{"formula": "single layer of SnS-type SnSiSeTe with Si and Se in the upper sublayer and Sn and Te in the lower sublayer", "case": "with no polar displacement, on the polar form's lattice", "xc": "DFT (LDA)", "remark": "not checked against measurements; the gap closes away from the polar form, so it's sensitive to the k-mesh", "total energy with respect to the polar structure [meV per 4-atom cell]": 308.45}